Compound & Symmetry & Method & Formation energy [eV atom⁻¹] \\
\hline
Hf2Ti2MoN5 & I4mm, no. 107 & PET-OMat-S (machine-learned potential) & -1.47 \\
ZrSiN2O & Cc & SevenNet-l3i5 (machine-learned potential) & -1.80 \\
PtCdInZn & P4mm, no. 99 & MACE-MPA-0 (machine-learned potential) & -0.17 \\
Ni4MnAl3 & Im-3m, no. 229 & SevenNet-0 (machine-learned potential) & -0.49 \\